First-principles data

the gas-phase dissociative ionization e⁻ + Ag(N2) → Ag⁺ + N2 + 2 e⁻ by B2GP-PLYP-D3(BJ)//ωB97X-D3(BJ) (remark: not checked against measurements) => thermochemical threshold energy at 0 K 7.57 eV
the gas-phase dissociation Mo(OMe)4 → Mo(OMe)3 + OCH3 by r2SCAN-D4//ωB97X-D3(BJ) (remark: not checked against measurements; a ground state's spin is unsure) => bond dissociation energy at 0 K 3.11 eV
Heusler Cu2ZrAl in Fm-3m, r2SCAN structure by LAK => product ρλ of resistivity and mean free path (constant mean free path) 12.4 ×10⁻¹⁶ Ω m²
amorphous SiO2 with 4.1 OH per nm², reaction O-[C4H12NSi]* + Hf(MeCp)2Me2 → O-Hf(MeCp)2Me* + [C4H12NSi]Me (Hf(MeCp)2Me2 = dimethylbis(methylcyclopentadienyl)hafnium) at a full inhibitor layer of bis(dimethylamino)dimethylsilane (bound by SiMe2(NMe2)2 + H* → SiC4H12N* + C2H7N; 2.1 per nm²), less one molecule per cell,, 1.45 nm² cell, gas at 10 Pa by transition-state theory on r2SCAN+rVV10 (remark: not checked against measurements; a higher saddle may lie on the way; from a constrained structure, not a true saddle; one patch of a glass that a learned potential made; the reference layer relaxed to a lower form; the slab has a lower form; the true top may be higher; with estimated vibrations) => log10 of the prefactor of the reaction from the adsorbed state in s⁻¹ (250 °C) 11.9, log10 of the rate constant of the reaction from the adsorbed state in s⁻¹ (250 °C) -15.0